Relaxed structures from a DFT study of AlH(CH3) adsorbed on Al-terminated Al3Ta(110) precovered with 17.2 Al per nm²

They can include metastable forms and reference structures, such as a clean host or a free molecule. Learned potentials proposed many of the starting structures, and made any amorphous part.

A slab (Al91CH4Ta18), relaxed in rev-vdW-DF2 with the first 48 atoms held:
114
Lattice="10.8783 0 0 -2.7196 12.8247 0 0 0 27.5" pbc="T T F"
Al 1.36 2.138 6
Al 4.079 2.138 6
Al 6.799 2.138 6
Al 9.518 2.138 6
Al -1.36 6.412 6
Al 1.36 6.412 6
Al 4.079 6.412 6
Al 6.799 6.412 6
Al -1.36 10.687 6
Al 1.36 10.687 6
Al 4.079 10.687 6
Al 6.799 10.687 6
Al 0 0 7.36
Ta 2.72 0 7.36
Al 5.439 0 7.36
Ta 8.159 0 7.36
Ta 0 4.275 7.36
Al 2.72 4.275 7.36
Ta 5.439 4.275 7.36
Al 8.159 4.275 7.36
Al 0 8.55 7.36
Ta 2.72 8.55 7.36
Al 5.439 8.55 7.36
Ta 8.159 8.55 7.36
Al 1.36 2.138 8.72
Al 4.079 2.138 8.72
Al 6.799 2.138 8.72
Al 9.518 2.138 8.72
Al -1.36 6.412 8.72
Al 1.36 6.412 8.72
Al 4.079 6.412 8.72
Al 6.799 6.412 8.72
Al -1.36 10.687 8.72
Al 1.36 10.687 8.72
Al 4.079 10.687 8.72
Al 6.799 10.687 8.72
Ta 0 0 10.079
Al 2.72 0 10.079
Ta 5.439 0 10.079
Al 8.159 0 10.079
Al 0 4.275 10.079
Ta 2.72 4.275 10.079
Al 5.439 4.275 10.079
Ta 8.159 4.275 10.079
Ta 0 8.55 10.079
Al 2.72 8.55 10.079
Ta 5.439 8.55 10.079
Al 8.159 8.55 10.079
Al 1.356 2.131 11.425
Al 4.083 2.133 11.438
Al 6.796 2.136 11.441
Al 9.518 2.134 11.438
Al 1.358 6.414 11.437
Al 4.083 6.419 11.439
Al 6.797 6.416 11.442
Al 9.517 6.412 11.438
Al -1.357 10.687 11.445
Al 1.359 10.685 11.449
Al 4.078 10.688 11.442
Al 6.799 10.687 11.44
Ta 8.16 0 12.744
Ta -0.006 4.267 12.714
Ta 5.434 4.275 12.743
Ta 8.159 8.55 12.738
Ta 2.722 0.012 12.768
Ta 2.724 8.539 12.76
Al 2.711 4.27 12.859
Al 8.153 4.275 12.932
Al 2.725 12.8 12.949
Al 8.157 12.803 12.94
Al -0.002 8.551 12.955
Al 5.446 8.56 12.953
Al 1.361 2.149 14.13
Al 4.089 2.139 14.163
Al 6.811 2.116 14.166
Al 9.524 2.123 14.169
Al -1.355 6.402 14.158
Al 1.369 6.375 14.171
Al 4.093 6.415 14.16
Al 6.802 6.421 14.174
Al -1.354 10.682 14.187
Al 1.362 10.677 14.2
Al 4.08 10.672 14.178
Al 6.799 10.669 14.174
Al 5.535 4.235 15.538
Al 0.012 4.264 15.526
Al 2.717 0.011 15.61
Al 2.76 4.27 15.605
Al 2.753 8.519 15.603
Al 8.169 8.528 15.557
Al 5.425 12.765 15.569
Al 8.226 4.198 15.837
Al 0.026 8.526 15.898
Al 8.142 12.75 15.878
Al 2.719 12.762 15.922
Al 5.448 8.39 16.025
Al 1.34 2.138 16.913
Al 1.407 6.327 16.944
Al 6.817 2.094 16.98
Al 9.535 2.084 16.997
Al 4.118 2.17 16.964
Al 6.923 6.322 16.987
Al -1.293 6.353 16.966
Al -1.361 10.647 17.002
Al 4.092 10.61 16.996
Al 6.789 10.613 16.999
Al 1.357 10.658 17.014
Al 4.226 6.139 17.106
Al 2.663 4.287 18.391
H 4.222 5.038 18.544
H 0.79 3.956 20.136
C 1.865 4.182 20.193
H 1.991 5.139 20.722
H 2.352 3.391 20.784

A slab (Al91CH4Ta18), relaxed in rev-vdW-DF2 with the first 48 atoms held:
114
Lattice="10.8783 0 0 -2.7196 12.8247 0 0 0 27.5" pbc="T T F"
Al 1.36 2.138 6
Al 4.079 2.138 6
Al 6.799 2.138 6
Al 9.518 2.138 6
Al -1.36 6.412 6
Al 1.36 6.412 6
Al 4.079 6.412 6
Al 6.799 6.412 6
Al -1.36 10.687 6
Al 1.36 10.687 6
Al 4.079 10.687 6
Al 6.799 10.687 6
Al 0 0 7.36
Ta 2.72 0 7.36
Al 5.439 0 7.36
Ta 8.159 0 7.36
Ta 0 4.275 7.36
Al 2.72 4.275 7.36
Ta 5.439 4.275 7.36
Al 8.159 4.275 7.36
Al 0 8.55 7.36
Ta 2.72 8.55 7.36
Al 5.439 8.55 7.36
Ta 8.159 8.55 7.36
Al 1.36 2.138 8.72
Al 4.079 2.138 8.72
Al 6.799 2.138 8.72
Al 9.518 2.138 8.72
Al -1.36 6.412 8.72
Al 1.36 6.412 8.72
Al 4.079 6.412 8.72
Al 6.799 6.412 8.72
Al -1.36 10.687 8.72
Al 1.36 10.687 8.72
Al 4.079 10.687 8.72
Al 6.799 10.687 8.72
Ta 0 0 10.079
Al 2.72 0 10.079
Ta 5.439 0 10.079
Al 8.159 0 10.079
Al 0 4.275 10.079
Ta 2.72 4.275 10.079
Al 5.439 4.275 10.079
Ta 8.159 4.275 10.079
Ta 0 8.55 10.079
Al 2.72 8.55 10.079
Ta 5.439 8.55 10.079
Al 8.159 8.55 10.079
Al 1.36 2.137 11.44
Al 4.082 2.137 11.446
Al 6.799 2.135 11.45
Al 9.518 2.138 11.442
Al 1.36 6.409 11.438
Al 4.075 6.406 11.425
Al 6.802 6.408 11.438
Al 9.516 6.411 11.44
Al -1.362 10.691 11.442
Al 1.358 10.687 11.438
Al 4.077 10.689 11.437
Al 6.802 10.694 11.439
Ta 2.72 0 12.738
Ta 0.001 4.275 12.744
Ta 2.713 8.542 12.714
Ta 8.154 8.55 12.742
Ta 5.441 4.287 12.768
Ta 5.444 12.815 12.76
Al 2.718 4.253 12.941
Al 8.165 4.25 12.949
Al -0.005 8.55 12.932
Al 5.431 8.545 12.859
Al 0.006 0.01 12.953
Al 5.437 0.002 12.955
Al 4.081 6.424 14.13
Al 1.359 2.119 14.174
Al 4.085 2.132 14.187
Al 6.801 2.127 14.2
Al 9.519 2.122 14.178
Al -1.347 6.391 14.166
Al 1.366 6.398 14.169
Al 6.808 6.414 14.163
Al 4.089 10.65 14.17
Al -1.357 10.696 14.174
Al 1.365 10.677 14.158
Al 6.812 10.69 14.16
Al 2.732 8.539 15.526
Al 8.255 8.51 15.538
Al -0.013 4.216 15.569
Al 5.437 4.287 15.61
Al 5.48 8.545 15.604
Al 0.011 12.803 15.557
Al 5.473 12.794 15.603
Al 0.068 8.473 15.836
Al 2.704 4.201 15.879
Al 8.159 4.212 15.922
Al 2.746 12.801 15.898
Al 8.168 12.667 16.024
Al 4.06 6.413 16.913
Al 4.127 10.602 16.943
Al 1.35 2.064 17
Al 4.079 2.098 17.002
Al 6.796 2.108 17.015
Al 9.531 2.061 16.997
Al -1.341 6.369 16.98
Al 1.376 6.36 16.997
Al 6.838 6.445 16.964
Al -1.235 10.599 16.987
Al 1.428 10.629 16.966
Al 6.947 10.415 17.105
Al 5.383 8.563 18.39
H 6.942 9.315 18.543
H 3.509 8.244 20.135
C 4.585 8.461 20.192
H 4.72 9.417 20.722
H 5.067 7.666 20.781

A slab (Al91CH4Ta18), relaxed in rev-vdW-DF2 with the first 48 atoms held:
114
Lattice="10.8783 0 0 -2.7196 12.8247 0 0 0 27.5" pbc="T T F"
Al 1.36 2.138 6
Al 4.079 2.138 6
Al 6.799 2.138 6
Al 9.518 2.138 6
Al -1.36 6.412 6
Al 1.36 6.412 6
Al 4.079 6.412 6
Al 6.799 6.412 6
Al -1.36 10.687 6
Al 1.36 10.687 6
Al 4.079 10.687 6
Al 6.799 10.687 6
Al 0 0 7.36
Ta 2.72 0 7.36
Al 5.439 0 7.36
Ta 8.159 0 7.36
Ta 0 4.275 7.36
Al 2.72 4.275 7.36
Ta 5.439 4.275 7.36
Al 8.159 4.275 7.36
Al 0 8.55 7.36
Ta 2.72 8.55 7.36
Al 5.439 8.55 7.36
Ta 8.159 8.55 7.36
Al 1.36 2.138 8.72
Al 4.079 2.138 8.72
Al 6.799 2.138 8.72
Al 9.518 2.138 8.72
Al -1.36 6.412 8.72
Al 1.36 6.412 8.72
Al 4.079 6.412 8.72
Al 6.799 6.412 8.72
Al -1.36 10.687 8.72
Al 1.36 10.687 8.72
Al 4.079 10.687 8.72
Al 6.799 10.687 8.72
Ta 0 0 10.079
Al 2.72 0 10.079
Ta 5.439 0 10.079
Al 8.159 0 10.079
Al 0 4.275 10.079
Ta 2.72 4.275 10.079
Al 5.439 4.275 10.079
Ta 8.159 4.275 10.079
Ta 0 8.55 10.079
Al 2.72 8.55 10.079
Ta 5.439 8.55 10.079
Al 8.159 8.55 10.079
Al 1.36 2.135 11.449
Al 4.078 2.138 11.442
Al 6.799 2.137 11.44
Al 9.521 2.137 11.445
Al 1.363 6.408 11.438
Al 4.077 6.411 11.441
Al 6.799 6.409 11.438
Al 9.514 6.406 11.425
Al -1.362 10.689 11.437
Al 1.363 10.694 11.439
Al 4.077 10.691 11.442
Al 6.797 10.687 11.439
Ta 8.159 0 12.738
Ta 5.44 4.275 12.744
Ta 8.153 8.542 12.714
Ta 2.715 8.55 12.743
Ta 0.002 4.287 12.768
Ta 0.005 12.814 12.76
Al 2.725 4.251 12.949
Al 8.157 4.253 12.94
Al -0.009 8.545 12.86
Al 5.434 8.55 12.933
Al 5.446 0.01 12.952
Al 10.876 0.002 12.955
Al -1.359 6.424 14.13
Al 1.362 2.128 14.2
Al 4.08 2.122 14.178
Al 6.798 2.119 14.174
Al 9.524 2.132 14.186
Al 1.369 6.414 14.163
Al 4.092 6.391 14.166
Al 6.805 6.398 14.169
Al -1.351 10.65 14.171
Al 1.373 10.69 14.161
Al 4.082 10.696 14.174
Al 6.804 10.677 14.158
Al 2.816 8.51 15.538
Al 8.171 8.539 15.527
Al 5.425 4.216 15.569
Al -0.003 4.286 15.61
Al 0.041 8.545 15.606
Al 0.033 12.794 15.602
Al 5.45 12.803 15.557
Al 5.507 8.473 15.838
Al 2.719 4.212 15.922
Al 8.142 4.2 15.877
Al -2.693 12.801 15.897
Al 2.728 12.665 16.024
Al 9.498 6.411 16.912
Al -1.312 10.603 16.944
Al 1.357 2.108 17.014
Al 4.092 2.06 16.996
Al 6.789 2.063 16.999
Al 9.518 2.097 17.001
Al 1.398 6.445 16.965
Al 4.098 6.369 16.98
Al 6.815 6.358 16.998
Al 4.204 10.598 16.987
Al 6.867 10.629 16.966
Al 1.508 10.414 17.108
Al -0.056 8.561 18.39
H 1.502 9.312 18.546
H 8.934 8.252 20.119
C -0.865 8.456 20.186
H -0.723 9.406 20.725
H -0.398 7.65 20.772

A slab (Al91CH4Ta18), relaxed in rev-vdW-DF2 with the first 48 atoms held:
114
Lattice="10.8783 0 0 -2.7196 12.8247 0 0 0 27.5" pbc="T T F"
Al 1.36 2.138 6
Al 4.079 2.138 6
Al 6.799 2.138 6
Al 9.518 2.138 6
Al -1.36 6.412 6
Al 1.36 6.412 6
Al 4.079 6.412 6
Al 6.799 6.412 6
Al -1.36 10.687 6
Al 1.36 10.687 6
Al 4.079 10.687 6
Al 6.799 10.687 6
Al 0 0 7.36
Ta 2.72 0 7.36
Al 5.439 0 7.36
Ta 8.159 0 7.36
Ta 0 4.275 7.36
Al 2.72 4.275 7.36
Ta 5.439 4.275 7.36
Al 8.159 4.275 7.36
Al 0 8.55 7.36
Ta 2.72 8.55 7.36
Al 5.439 8.55 7.36
Ta 8.159 8.55 7.36
Al 1.36 2.138 8.72
Al 4.079 2.138 8.72
Al 6.799 2.138 8.72
Al 9.518 2.138 8.72
Al -1.36 6.412 8.72
Al 1.36 6.412 8.72
Al 4.079 6.412 8.72
Al 6.799 6.412 8.72
Al -1.36 10.687 8.72
Al 1.36 10.687 8.72
Al 4.079 10.687 8.72
Al 6.799 10.687 8.72
Ta 0 0 10.079
Al 2.72 0 10.079
Ta 5.439 0 10.079
Al 8.159 0 10.079
Al 0 4.275 10.079
Ta 2.72 4.275 10.079
Al 5.439 4.275 10.079
Ta 8.159 4.275 10.079
Ta 0 8.55 10.079
Al 2.72 8.55 10.079
Ta 5.439 8.55 10.079
Al 8.159 8.55 10.079
Al 1.361 2.139 11.441
Al 4.079 2.138 11.443
Al 6.799 2.137 11.441
Al 9.517 2.138 11.441
Al -1.36 6.412 11.432
Al 1.36 6.413 11.434
Al 4.077 6.412 11.43
Al 6.8 6.412 11.43
Al -1.36 10.688 11.441
Al 1.359 10.689 11.44
Al 4.08 10.688 11.443
Al 6.798 10.687 11.442
Ta 2.72 0.001 12.735
Ta 8.158 -0.001 12.736
Ta 0 4.278 12.742
Ta 5.439 4.284 12.744
Ta 2.717 8.546 12.742
Ta 8.161 8.545 12.742
Al 0 0.002 12.94
Al 5.439 0.005 12.94
Al 2.72 4.268 12.938
Al 8.159 4.268 12.937
Al -0.001 8.56 12.926
Al 5.439 8.551 12.927
Al -1.357 6.417 14.147
Al 4.082 6.414 14.143
Al 6.796 6.413 14.146
Al 1.358 2.129 14.172
Al 4.08 2.137 14.177
Al 6.798 2.137 14.174
Al 9.519 2.128 14.175
Al 1.356 6.419 14.153
Al -1.358 10.694 14.171
Al 1.358 10.695 14.168
Al 4.075 10.694 14.178
Al 6.803 10.694 14.175
Al 2.72 0 15.56
Al -0.002 4.26 15.561
Al 5.437 4.281 15.565
Al 2.71 8.565 15.565
Al 8.174 8.565 15.565
Al 5.437 12.821 15.56
Al 0.004 8.602 15.838
Al 5.441 8.61 15.785
Al 2.705 4.218 15.857
Al 8.169 4.216 15.852
Al 2.72 12.817 15.856
Al 8.157 12.814 15.859
Al -1.32 6.431 16.942
Al 1.324 6.431 16.947
Al 4.006 6.418 16.901
Al 6.875 6.419 16.902
Al 1.354 2.114 16.998
Al 4.08 2.116 16.993
Al 6.794 2.115 16.992
Al 9.52 2.112 16.999
Al -1.36 10.7 16.997
Al 1.363 10.7 16.996
Al 4.081 10.688 16.999
Al 6.8 10.688 17.001
Al 5.448 6.492 19.198
H 5.437 3.904 19.462
H 5.445 7.902 19.956
C 5.437 4.765 20.147
H 4.545 4.687 20.79
H 6.323 4.682 20.797

A slab (Al91CH4Ta18), relaxed in rev-vdW-DF2 with the first 48 atoms held:
114
Lattice="10.8783 0 0 -2.7196 12.8247 0 0 0 27.5" pbc="T T F"
Al 1.36 2.138 6
Al 4.079 2.138 6
Al 6.799 2.138 6
Al 9.518 2.138 6
Al -1.36 6.412 6
Al 1.36 6.412 6
Al 4.079 6.412 6
Al 6.799 6.412 6
Al -1.36 10.687 6
Al 1.36 10.687 6
Al 4.079 10.687 6
Al 6.799 10.687 6
Al 0 0 7.36
Ta 2.72 0 7.36
Al 5.439 0 7.36
Ta 8.159 0 7.36
Ta 0 4.275 7.36
Al 2.72 4.275 7.36
Ta 5.439 4.275 7.36
Al 8.159 4.275 7.36
Al 0 8.55 7.36
Ta 2.72 8.55 7.36
Al 5.439 8.55 7.36
Ta 8.159 8.55 7.36
Al 1.36 2.138 8.72
Al 4.079 2.138 8.72
Al 6.799 2.138 8.72
Al 9.518 2.138 8.72
Al -1.36 6.412 8.72
Al 1.36 6.412 8.72
Al 4.079 6.412 8.72
Al 6.799 6.412 8.72
Al -1.36 10.687 8.72
Al 1.36 10.687 8.72
Al 4.079 10.687 8.72
Al 6.799 10.687 8.72
Ta 0 0 10.079
Al 2.72 0 10.079
Ta 5.439 0 10.079
Al 8.159 0 10.079
Al 0 4.275 10.079
Ta 2.72 4.275 10.079
Al 5.439 4.275 10.079
Ta 8.159 4.275 10.079
Ta 0 8.55 10.079
Al 2.72 8.55 10.079
Ta 5.439 8.55 10.079
Al 8.159 8.55 10.079
Al 1.351 2.132 11.434
Al 4.079 2.134 11.433
Al 6.799 2.135 11.431
Al 9.525 2.133 11.434
Al -1.358 6.41 11.438
Al 1.361 6.414 11.438
Al 4.077 6.413 11.432
Al 6.799 6.409 11.433
Al -1.367 10.689 11.442
Al 1.36 10.687 11.444
Al 4.079 10.689 11.445
Al 6.808 10.691 11.441
Ta 0.001 4.273 12.736
Ta 5.438 4.27 12.722
Ta 2.72 8.549 12.736
Ta 8.159 8.536 12.731
Ta 2.697 0.002 12.78
Ta 8.181 0.004 12.78
Al 2.719 4.268 12.909
Al 8.158 4.267 12.91
Al -0.002 8.544 12.931
Al 5.442 8.546 12.921
Al 2.719 12.81 12.918
Al 8.159 12.815 12.989
Al 4.083 2.129 14.145
Al 6.791 2.128 14.139
Al 1.359 2.155 14.158
Al 9.524 2.158 14.156
Al -1.358 6.399 14.166
Al 1.364 6.395 14.165
Al 4.082 6.403 14.151
Al 6.792 6.404 14.156
Al 6.796 10.648 14.168
Al -1.361 10.651 14.171
Al 1.361 10.671 14.181
Al 4.081 10.667 14.183
Al 5.445 4.236 15.536
Al 8.159 8.51 15.548
Al 0.004 4.26 15.563
Al 2.719 8.498 15.559
Al -0.18 12.792 15.626
Al 5.615 12.798 15.621
Al 2.769 4.311 15.759
Al 8.123 4.345 15.769
Al 0.028 8.44 15.826
Al 5.409 8.456 15.793
Al 2.716 12.706 15.794
Al 4.137 2.06 16.917
Al 6.738 2.074 16.907
Al 9.362 2.264 16.95
Al 1.513 2.256 16.958
Al 1.375 6.351 16.99
Al 4.083 6.364 16.987
Al 6.795 6.395 16.983
Al 9.52 6.378 16.987
Al -1.327 10.502 16.957
Al 6.766 10.497 16.956
Al 1.357 10.6 17.005
Al 4.082 10.603 17
Al 8.154 12.778 17.184
H -0.014 0.155 18.982
Al -0.012 1.879 19.045
H -0.01 3.702 20.842
C -0.012 2.603 20.871
H 0.88 2.268 21.421
H 9.973 2.27 21.419
